Ga4N2PAs (I-42m, #121) by LAK (remark: doubtful: it includes the strain energy of another functional's geometry) → heat of formation -0.3 eV atom⁻¹
ordered Cd0.5Zn0.5O (I4_1/amd, #141) by MACE-MPA-0 (machine-learned potential) → heat of formation -1.3 eV atom⁻¹
NdGa3 (Pm-3m, #221) by r²SCAN → heat of formation -0.5 eV atom⁻¹
PbSnTe2 (P4/mmm, #123) by PET-OMat-S (machine-learned potential) → heat of formation -0.3 eV atom⁻¹
ordered Co2Hf0.5Zr0.5Si2 (Cmmm, #65) by revTPSS (remark: doubtful: it includes the strain energy of another functional's geometry) → heat of formation -0.9 eV atom⁻¹
CdSO4 (Cmcm, #63) by r²SCAN+rVV10 (remark: doubtful: it includes the strain energy of another functional's geometry) → heat of formation -1.6 eV atom⁻¹ [experimental value: CdSO4 (Pmn21): formation enthalpy -222.22 kcal/mol (291 K)]
Ti2WAl5 (Pmm2, #25) by PET-OMAD-S (machine-learned potential) → heat of formation -0.3 eV atom⁻¹
HfGeSiN4 (I2_12_12_1, #24) by PET-OMAD-S (machine-learned potential) → heat of formation -1.0 eV atom⁻¹
Sr3O2S (P-3m1) by r²SCAN (remark: doubtful: it includes the strain energy of another functional's geometry) → heat of formation -2.7 eV atom⁻¹
Cu2CdSnO4 (P4mm, #99) by rVV10 → heat of formation -0.8 eV atom⁻¹
La2CoSnO6 (Fm-3m, #225) by r²SCAN (remark: doubtful: it includes the strain energy of another functional's geometry) → heat of formation -2.5 eV atom⁻¹
ordered Ba0.5Sr0.5Cr2O4 (Immm, #71) by PBE+U → heat of formation -2.4 eV atom⁻¹
PdIn3 (P6_3/mmc, #194) by LDA (remark: doubtful: it includes the strain energy of another functional's geometry) → heat of formation -0.1 eV atom⁻¹
AgZn2InSe4 (Cm, #8) by LDA (remark: doubtful: it includes the strain energy of another functional's geometry) → heat of formation -0.4 eV atom⁻¹
GaAlPBi (Ima2, #46) by PET-OMat-S (machine-learned potential) → heat of formation -0.1 eV atom⁻¹
SrSnTi2O6 (P4/mmm, #123) by MACE-MPA-0 (machine-learned potential) → heat of formation -2.8 eV atom⁻¹